Formula; Symmetry; System; Method; Remark; Substitution energy [eV]
Si2GeSn; P-3m1; As substituting for Ge, 1 in 8; r2SCAN; -; 0.51
Ba5Sb4; P21/c; S substituting for Sb (7-fold site), 1 in 16; r2SCAN+rVV10; doubtful: it includes the strain energy of another functional's geometry; -1.86
AlGa3In2N6; R3; carbon replacing nitrogen (CN) (site 4 of 4), 1 in 12; MACE-MPA-0 (machine-learned potential); -; 2.51
InGaZnO4; R3m; Ca substituting for In, 1 in 4; PBEsol; -; -1.04
ZnSiO3; Ibam; bismuth replacing silicon (BiSi), 1 in 8; r2SCAN; -; 7.50
Mo5Si3; C2/c; lithium replacing silicon (LiSi) (next to 8 Mo and 2 Si), 1 in 12; r2SCAN+rVV10; -; 1.78
hexagonal ZnTe; P63mc; mercury replacing zinc (HgZn), 1 in 18; vdW-DF3-opt1; doubtful: it includes the strain energy of another functional's geometry; 0.76
Sc3NiGa2Al3; P31m; Cu substituting for Ga, 1 in 6; PET-OMat-S (machine-learned potential); -; 0.71
kesterite-type ZnCu2GeTe4; -; platinum replacing zinc (PtZn), 1 in 4; optB88-vdW; doubtful: it includes the strain energy of another functional's geometry; 1.22
BC8 Si; -; substitutional chromium (CrSi), 1 in 64; PET-OMat-S (machine-learned potential); -; 1.52
BiNbO4; P-1; Sb substituting for Bi (6-fold site), 1 in 4; r2SCAN+rVV10; doubtful: it includes the strain energy of another functional's geometry; 0.24
MgZnSSe; Cm; Al substituting for Zn (site 1 of 3), 1 in 9; vdW-DF2; doubtful: it includes the strain energy of another functional's geometry; 0.51
Co3Fe2; I4/mmm; nickel replacing cobalt (NiCo) (8-fold site), 1 in 15; HSE06; doubtful: it includes the strain energy of another functional's geometry; 0.35
Hf6N2O; P-31m; selenium replacing nitrogen (SeN), 1 in 6; PET-OMat-S (machine-learned potential); -; 3.61
Ag2ZnSiS4; Pc; Cl substituting for S (site 2 of 4), 1 in 16; HSE06; doubtful: it includes the strain energy of another functional's geometry; 1.90
InCo2Y; Pmma; cadmium replacing indium (CdIn), 1 in 8; HSE06; doubtful: it includes the strain energy of another functional's geometry; 0.20
A15 V3Au; Pm-3n; Hf substituting for V, 1 in 24; LDA; doubtful: it includes the strain energy of another functional's geometry; -0.21
Zn4As2Se; Cmcm; bismuth replacing arsenic (BiAs) (6-fold site), 1 in 8; r2SCAN; -; 1.16
alpha-Cr2Zr; -; molybdenum replacing zirconium (MoZr), 1 in 8; PET-OMAD-S (machine-learned potential); -; 0.45
VMoS3Se; P1; antimony replacing molybdenum (Sb_Mo) (next to 4 S and 2 Se), 1 in 4; r2SCAN; doubtful: it includes the strain energy of another functional's geometry; 4.50
Ti3TaC2As2; P3m1; N substituting for C (next to 6 Ti), 1 in 8; PET-MAD-S 1.6 (machine-learned potential); -; -1.42
Hf4Co7Ge6; Im-3m; Pt substituting for Ge, 1 in 12; MS-B86bl; doubtful: it includes the strain energy of another functional's geometry; 0.61
Al4Au3MgSr2; C222; thallium replacing aluminum (TlAl) (site 1 of 3), 1 in 12; WC; doubtful: it includes the strain energy of another functional's geometry; 1.08
Ta2Si; I4/mcm; titanium replacing tantalum (TiTa), 1 in 16; MS-PBEl; doubtful: it includes the strain energy of another functional's geometry; -0.36